Q: What does DFT-r2SCAN give for C3V5W [P3m1]?
A: The density of states within about 0.2 eV of the Fermi energy is 0.520 states/eV per atom.

Task: estimate the LDA (VWN) result for WRhPt [Imm2].
Answer: density of states within about 0.2 eV of the Fermi energy 0.602 states/eV per atom and mean carrier speed at the Fermi energy 5.634 10⁵ m/s

Q: What does rVV10+SOC give for HfVSe2Te2 [P-6m2]?
A: The density of states within about 0.2 eV of the Fermi energy is 0.525 states/eV per atom, the maximum spin magnetic moment on a single atom is 1.228 μB and the largest single-atom μ_orb (magnitude) is 0.009 μB.

Task: estimate the r2SCAN-L result for Cu5Mo [Cmmm].
Answer: density of states within about 0.2 eV of the Fermi energy 0.531 states/eV per atom

Q: What does DFT-r2SCAN give for PdRuZn2 [P4/mmm]?
A: The density of states within about 0.2 eV of the Fermi energy is 0.849 states/eV per atom, the mean carrier speed at the Fermi energy is 3.520 10⁵ m/s, the direction-averaged Drude plasma frequency is 5.289 eV, the Drude plasma frequency for light polarized in the basal plane is 5.546 eV, the c-axis Drude plasma frequency is 4.734 eV and the ⟨ρλ⟩ (orientational average) is 7.844 10⁻¹⁶ Ω m².

Task: estimate the HSEsol result for AlTi6Zn [Pm-3].
Answer: density of states within about 0.2 eV of the Fermi energy 0.574 states/eV per atom, modulus of rigidity (Hill average) 74.92 GPa, modulus of elasticity (Hill average) 187.3 GPa, C11 234.8 GPa, C12 69.93 GPa and C44 70.29 GPa

Q: What does DFT-HSE06 give for AuGa4Ru2 [I4/mmm]?
A: The density of states within about 0.2 eV of the Fermi energy is 0.333 states/eV per atom, the C11 is 170.3 GPa, the C12 is 180.8 GPa, the C13 is 115.9 GPa, the C33 is 259.1 GPa and the C44 is 77.00 GPa.

Q: What does DFT-r2SCAN give for Al3AuRu2 [P4/mmm] (using the Ru2CuAl3 cell parameters)?
A: The density of states within about 0.2 eV of the Fermi energy is 0.207 states/eV per atom, the direction-averaged Drude plasma frequency is 5.596 eV, the Drude plasma frequency for light polarized in the basal plane is 6.098 eV, the c-axis Drude plasma frequency is 4.425 eV, the ⟨ρλ⟩ (orientational average) is 14.05 10⁻¹⁶ Ω m² and the ρλ figure of merit for basal-plane transport is 11.70 10⁻¹⁶ Ω m².

Task: estimate the DFT (LDA) result for SeTi2 [P63/mmc] (using the Ti2S cell parameters).
Answer: density of states within about 0.2 eV of the Fermi energy 0.523 states/eV per atom

Q: What does DFT (LDA) give for Ca4Ni [Pm-3m]?
A: The density of states within about 0.2 eV of the Fermi energy is 0.686 states/eV per atom.

Task: estimate the DFT-r2SCAN result for Ge2LaPdZn [I-4m2] (+1% isotropic strain within the (110) plane).
Answer: density of states within about 0.2 eV of the Fermi energy 0.244 states/eV per atom, strain-induced change in total energy 1.972 meV atom⁻¹ and average in-plane normal stress (+ tensile, − compressive) 1.595 GPa

Task: estimate the DFT-HSE06 result for DyGeMn2Si [I4mm].
Answer: density of states within about 0.2 eV of the Fermi energy 0.232 states/eV per atom, spin polarization near EF -29.87 % and maximum spin magnetic moment on a single atom 5.001 μB

Task: estimate the DFT (LDA) result for Zr2TaMo3 [P2/m].
Answer: density of states within about 0.2 eV of the Fermi energy 1.085 states/eV per atom

Q: What does DFT-HSE06 give for CuIrNi [I4mm] (pressure: 2.5 GPa)?
A: The density of states within about 0.2 eV of the Fermi energy is 0.701 states/eV per atom and the mean carrier speed at the Fermi energy is 3.927 10⁵ m/s.

Q: What does r2SCAN+SOC give for YAu2Mg2 [I4/mmm] (on the lattice of YAu2Al2)?
A: The density of states within about 0.2 eV of the Fermi energy is 0.506 states/eV per atom.

Q: What does rMS-RPBEl give for Au2BaP4 [I4/mmm]?
A: The density of states within about 0.2 eV of the Fermi energy is 0.329 states/eV per atom.

Q: What does DFT (LDA) give for CaLaPdZn [F-43m]?
A: The density of states within about 0.2 eV of the Fermi energy is 0.659 states/eV per atom and the mean carrier speed at the Fermi energy is 4.728 10⁵ m/s.

Task: estimate the vdW-DF3-opt1 result for C2Co4CuFeSc2 [I4/mmm] (pressure: 2 GPa).
Answer: density of states within about 0.2 eV of the Fermi energy 0.580 states/eV per atom

Q: What does LAK give for Cu2IrMg6 [P-3m1]?
A: The density of states within about 0.2 eV of the Fermi energy is 0.357 states/eV per atom.

Q: What does DFT-r2SCAN give for MoCoRh5Ga [Pmmm]?
A: The density of states within about 0.2 eV of the Fermi energy is 0.643 states/eV per atom.

Task: estimate the DFT-r2SCAN result for B2NRh2Sr [I4/mmm].
Answer: density of states within about 0.2 eV of the Fermi energy 0.229 states/eV per atom

Q: What does DFT (LDA) give for AlFe2Mn [Fm-3m] (using the MnFe2Ga cell parameters)?
A: The density of states within about 0.2 eV of the Fermi energy is 0.720 states/eV per atom, the mean carrier speed at the Fermi energy is 1.030 10⁵ m/s, the spin polarization near EF is 82.71 % and the maximum spin magnetic moment on a single atom is 2.023 μB.

Task: estimate the DFT-r2SCAN result for AuGa3Sr2 [P-6m2].
Answer: density of states within about 0.2 eV of the Fermi energy 0.636 states/eV per atom, direction-averaged Drude plasma frequency 4.566 eV, Drude plasma frequency for light polarized in the basal plane 4.677 eV, c-axis Drude plasma frequency 4.337 eV, ⟨ρλ⟩ (orientational average) 14.49 10⁻¹⁶ Ω m² and ρλ figure of merit for basal-plane transport 14.46 10⁻¹⁶ Ω m²

Task: estimate the LDA+SOC result for D022 Ni3Ta (-2.4% isotropic strain within the (001) plane).
Answer: density of states within about 0.2 eV of the Fermi energy 0.364 states/eV per atom and mean carrier speed at the Fermi energy 4.417 10⁵ m/s